AuCd<sub>2</sub>In<sub>2</sub>Ru [P4/mmm, #123] was studied in DFT-PBEsol, where its lowest optical-branch frequency at the BZ center (negative for an imaginary mode) equals 17.27 cm-1. C<sub>7</sub>H<sub>5</sub>P [Pc, #7] was studied in r2SCAN+rVV10, where its E<sub>f</sub> equals 0.23 eV per atom. Within PET-OMAD-S+D3(BJ) (machine-learned potential), hexagonal SZn (sheared by +1.2% between the [1-100] and [11-20] axes) is found to have an E(ε) − E(0) of 0.268 meV atom⁻¹ and a tangential stress of 0.396 GPa. Within SCAN, hexagonal NW [P-6m2, #187] is found to have a DOS near E<sub>F</sub> (about ±0.2 eV) of 0.504 states/eV per atom and a mean Fermi speed of 7.230 10⁵ m/s. Sr<sub>4</sub>Te<sub>3</sub> [R-3m, #166] (-0.8% uniaxial deformation along [1-100]) was studied in r2SCAN+D3(BJ)-ATM, where its E(ε) − E(0) equals 0.296 meV atom⁻¹ and its uniaxial stress (+ tensile, − compressive) equals -0.298 GPa. Within SOGGA, As<sub>4</sub>Au<sub>4</sub>Sr [I4/m, #87] (remark: doubtful: it includes the strain energy of another functional's geometry) is found to have an E<sub>f</sub> of -0.22 eV per atom. Within GAM, Hf<sub>2</sub>P<sub>4</sub>Pd<sub>4</sub>Ti [Pm, #6] (-2.25% uniaxial deformation along [001]) is found to have an E(ε) − E(0) of 6.684 meV atom⁻¹ and a uniaxial stress (+ tensile, − compressive) of -5.905 GPa. Within DFT (LDA), HfO<sub>8</sub>Ti<sub>2</sub>V [C222, #21] (ε<sub>biax</sub> = -0.8% in the (100) plane) is found to have a magnetic moment of 0.08 μB per atom. Al<sub>2</sub>BaHfO<sub>6</sub> [P4/mmm, #123] was studied in DFT-r2SCAN, where its directionally averaged hole effective mass (harmonic mean) equals 2.015 m_0. Within DFT-r2SCAN, ε-Bi<sub>2</sub>O<sub>3</sub> (+2% uniaxial deformation along [100], cell otherwise fixed) is found to have a median of the energy distribution of optical transitions of 6.361 eV. BaGdO6I [P312] was studied in SevenNet-0 (machine-learned potential), where its elastic stiffness coefficient c<sub>44</sub> equals 29.34 GPa, its Poisson's ratio ν<sub>H</sub> in the Hill approximation equals 0.315, its v<sub>L</sub> (polycrystal) equals 4.523 km s⁻¹, its isotropic aggregate V<sub>S</sub> equals 2.351 km s⁻¹ and its elastic-constant Debye temperature T<sub>D</sub> equals 301.1 K. PtS<sub>8</sub>Ti<sub>3</sub> [R-3m, #166] was studied in PET-OMat-S+D3(BJ) (machine-learned potential), where its volume equals 18.8 Å³ per atom.